DFT results

| crystal | symmetry | system | theory | remark | result |
|---|---|---|---|---|---|
| clean Mo(110) | - | reaction MoO2Cl2 → MoO2Cl* + Cl* at a full inhibitor layer of hexanethiol (bound by HexSH → C6H13* + S* + ½ H2; 2.6 per nm²), less one molecule per cell,, supercell area of 1.54 nm² | r²SCAN+rVV10 | not checked against measurements | reaction energy from the separated reactants to the adsorbed products -4.78 eV |
| TiN (100), bare | - | reaction [C5H4N]* + Mo(PhEt)2 → [C5H4N]Mo(PhEt)* + PhEt (Mo(PhEt)2 = bis(ethylbenzene)molybdenum) at a full inhibitor layer of pyridine (bound by pyridine → C5H4N* + ½ H2; 4.5 per nm²), A = 1.78 nm², P = 10 Pa | transition-state theory on rev-vdW-DF2//r²SCAN+rVV10 | not checked against measurements; from a constrained structure, not a true saddle; its electronic state is in doubt; with estimated vibrations | log10 of the rate constant from the adsorbed state in s⁻¹ at 250 °C -45.5 |
| dissociation of adsorbed SiCl₂I into SiCl₂* and I* on Si-terminated NiSi₂(111) | - | - | rev-vdW-DF2 | - | r(Si···I) of the scissile bond in the transition structure 2.78 Å; modulus of the imaginary harmonic frequency of the transition structure on a rigid slab 43 cm^-1; transition-state net Bader charge of the adsorbate -0.27 e; zero-point energy correction to the forward activation energy -0.02 eV |
| a free-standing (10-10) film of 6 cation layers cut from wurtzite (P63mc) GaN | - | 2×1 cell, with 2 HF taken up on each face per 33 Å² cell | PBEsol on r²SCAN+rVV10 geometries | not checked against measurements | surface energy (mean of both faces, relative to the crystal and free HF at 0 K) -0.7 J/m2; energy with respect to bulk wurtzite (P63mc) and gas-phase HF at 0 K -120.6 meV per cation; adsorption energy per HF relative to the bare film (negative if favorable) -2.550 eV |
| isolated Cl adatom on single-layer MoS₂ | - | - | r²SCAN+rVV10 | - | d(ad–S), shortest, most stable site 2.41 Å; adatom height at the lowest-energy site, relative to the outermost atom of the clean surface 2.36 Å; Bader charge at the most stable site -0.31 e; adatom local spin magnetic moment, magnitude, by Hirshfeld analysis at the energetically most favorable site 0.49 Bohr magnetons |
| amorphous MoO₃ with an OH density of 4.1 nm⁻², as a model of native Mo oxide | - | reaction O-H* + MoO2Cl2 → O-MoO2Cl* + HCl at a full inhibitor layer of (dimethylamino)trimethylsilane (bound by SiMe3(NMe2) + H* → SiC3H9* + C2H7N; 2.7 per nm²), less one molecule per cell,, A = 1.46 nm², P = 10 Pa | transition-state theory on rev-vdW-DF2//r²SCAN+rVV10 | not checked against measurements; from a constrained structure, not a true saddle; one patch of a glass that a learned potential made; with estimated vibrations | Arrhenius activation energy E_a with the adsorbed state as initial state, T = 400 °C 0.73 eV; log10 of the rate constant from the adsorbed state in s⁻¹ at 400 °C 7.8; log10 of the reactive sticking probability at 400 °C -5.0 |
| gadolinium-doped wurtzite AlN (8.33% of cation sites) | - | zero external stress, random alloy modelled by one Al₄₄Gd₄N₄₈ SQS | HSE | this method missed its lab check; 4f levels left out | calculated band gap (counting any defect levels) 4.8 eV |
| gas-phase DEA reaction CoOBr₂ + e⁻ → CoBr₂⁻ + O | - | - | r²SCAN-D4//ωB97X-D3(BJ) | not checked against measurements | 0 K thermochemical threshold energy 0.36 eV |
| α-cristobalite SiO₂(101) at a coverage of 4.9 NH₂ nm⁻² | - | band of the rock of CH3 bonded to C (the 2nd highest in wavenumber of 4 such; 3 modes per cell) at the reacting site after the step N-H* + Hf(NEtMe)4 → N-Hf(NEtMe)3* + HNEtMe, simulation cell of 1.6 nm² | GGA-PBEsol | such values missed their lab check in r2SCAN+rVV10; one of several forms of this termination; the product may have lower forms | intensity-weighted ⟨ν̃_harm⟩ 1043 cm^-1 |
| gas-phase dissociation YCl3(SMe2)⁻ (in loosely held pieces) → YCl2(SMe2)⁻ (as loosely held pieces) + Cl | - | - | ωB97M-V//ωB97X-D3(BJ) | not checked against measurements; a ground state's spin is unsure | ΔE of dissociation at 0 K 6.08 eV |
| pair of neutral C and Fe atoms in vacuum | - | lowest electronic state found, relative to the separated-atom limit | scalar-relativistic ωB97M-V | not checked against measurements | pair potential V(r) at r = 0.1 Å 11118.2 eV; pair potential V(r) at r = 0.125 Å 7753.4 eV; pair potential V(r) at r = 0.15 Å 5653.8 eV; pair potential V(r) at r = 0.2 Å 3240.7 eV; pair potential V(r) at r = 0.25 Å 1994.0 eV; pair potential V(r) at r = 0.3 Å 1304.1 eV |
| rutile (TiO₂) | - | point defect V_O, charge 0, spin 1, about C1 symmetry, nucleus: O with 3 Ti at 1.88 to 2.03 Å, 2.03 Å from the atom with the most spin | DD-PBE0 on HSE06 geometries | the sign means little, as η is near 1 | eQV_zz/h at the ¹⁷O nucleus -1.20 MHz |
| CCHCCHCHCC adsorbed on the Ru(0001) surface | - | - | rev-vdW-DF2 | - | q_Bader(ads) -1.49 e; adsorption-induced work function shift Δφ for a surface area of 1.02 nm² per adsorbate -0.58 eV; highest unscaled harmonic adsorbate frequency ω_max 3031 cm^-1 |
| monoclinic HfO2 | P21/c | Sn on Hf's site, charge -1, spin 1/2, about C1 symmetry, nucleus: Hf with 7 O at 2.06 to 2.23 Å, 4.0 Å from the atom with the most spin, mean of 2 alike | r²SCAN on HSE06 geometries | this charge is never the stable one | atomic spin population (Voronoi partitioning) 0.011 electrons |
| adsorbed WF₆ on amorphous InGaZnO₄ at an OH coverage of 6.9 groups per nm² | - | molecular adsorption, coverage 0.86 nm⁻² | RPBE-D3//r²SCAN+rVV10 | not checked against measurements; one small patch, and a learned potential made the glass; the surface is metastable, as it has a lower form; a bond of the surface opens | E_ad (negative values indicate attraction to the surface) -1.35 eV |
| self-trapped holes (peroxide, charge state +2) in amorphous In-Ga-O (In:Ga = 1:5) | - | on atoms within a few Å of an O site at the top of the valence band, originally bonded to Ga at 1.77 Å, Ga at 1.79 Å | HISS | a learned potential made the glass; not checked against measurements, and a related check on crystals missed; a single hole may be bound too weakly; one site in one model | U_eff -0.23 eV |
| gas-phase reaction InCp → In + Cp | - | - | PBE0-D3(BJ) | - | interatomic distance from indium to the carbon atom of the leaving ligand in the reactant 2.616 Å; total Wiberg-Mayer bond order to the dissociating ligand 1.14; QTAIM charge of the leaving ligand in the reactant -0.53 e; non-ZPE-corrected dissociation energy to fragments in their unrelaxed geometries 349 kJ/mol |
| an isolated pair of neutral H and V atoms | - | lowest electronic state found | scalar-relativistic r²SCAN | - | highest occupied one-electron energy level at an internuclear separation of 1.2 Å -4.05 eV; highest occupied one-electron energy level at an internuclear separation of 1.3 Å -4.17 eV |
| vacancy left by removing one Hf atom from the Hf/Si-terminated (110) surface of FeB-type HfSi | - | bulk-truncated surface | r²SCAN + transition-state theory with r²SCAN vibrations | this method missed its lab check on pure metals' adatoms; another, rearranged cut of this plane is lower; this ideal face wouldn't be stable in equilibrium | decimal logarithm of the defect diffusivity in cm²/s for surface migration along [001] at 300 °C -34.1 |
| the aqueous cleavage of the Si-N bond of Si(NH2)2F-NH2 (a cluster model of silicon nitride) by HF | - | 3 further explicit waters, etchant at 1 mol/L, associative path | ωB97M-V/SMD//B3LYP-D4 | this method missed its lab check; ωB97M-V's Si-N barriers are far below those from measured etch rates | in vacuo electronic energy contribution to the free energy of activation at 25 °C 12.5 kJ/mol; solvation part of ΔG_act (continuum model, T = 25 °C) 33.9 kJ/mol; zero-point correction to the Gibbs free energy barrier at 25 °C -15.1 kJ/mol; thermal contribution to the activation enthalpy (excluding zero-point energy) at 25 °C 5.7 kJ/mol; entropic contribution (−TΔS‡) to the Gibbs free energy of activation at 25 °C -13.3 kJ/mol |
| rock-salt TiC(001) / bcc Mo(110) junction | - | written bottom/top, 5:7 surface unit cells matched, mismatch strain up to 1.5%, each crystal twisted by 9° from the previous one (close-packed rows) | r²SCAN | an idealized interface | net QTAIM charge per unit area of the lower TiC -2.1 e/nm²; σ_Bader(Mo, top) 2.1 e/nm² |
| Si0.5Ge0.5(100), with OH on each dimer's Si and H on its Ge, on alternate sides of the row | - | reaction O-H* + MoO2Cl2 → O-MoO2Cl* + HCl (first ligand exchange), surface supercell of 1.22 nm² | transition-state theory on HSE06-D3(BJ)//r²SCAN+rVV10 with a ωB97M-V cluster correction | r2SCAN+rVV10 missed its lab check on barriers; one random arrangement of the alloy | log10(rate/s⁻¹) per free site from the gas at 1 Torr, 200 °C 3.6; log10(rate/s⁻¹) per free site from the gas at 1 Torr, 300 °C 3.1; log10(rate/s⁻¹) per free site from the gas at 1 Torr, 400 °C 2.7; log10 of the rate constant in s⁻¹ from the adsorbed state at 100 °C 4.0; log10 of the rate constant in s⁻¹ from the adsorbed state at 200 °C 5.8; log10 of the rate constant in s⁻¹ from the adsorbed state at 300 °C 7.0 |
| AlN(10-10), with one NH2 on each top Al and one H on each top N | - | band of the rock of CH3 bonded to C (mixed with the rock of CH2 bonded to C and N; the 3rd highest in wavenumber of 3 such; 2 modes per cell) at the reacting site after the step N-H* + Hf(NEtMe)4 → N-Hf(NEtMe)3* + HNEtMe, 0.9 nm² cell | r²SCAN+rVV10 | noisy force constants; the product may have lower forms | weight of the assigned motion in the band 48 % |
| amorphous In-Zn-O with In:Zn = 1:3 | - | O atom (bonded to 1 In and 3 Zn; 3.30 Å from the defect) at an O vacancy (charge +2; the missing O was bonded to 3 In and 1 Zn; nearest metals Zn at 1.7 Å, In at 2.6 Å, In at 2.7 Å, In at 2.8 Å and Zn at 3.2 Å) | LAK on r²SCAN geometries | such values missed their lab check; a learned potential made the glass; includes a lasting rearrangement of the glass | oxygen-17 quadrupolar coupling C_Q -2.10 MHz |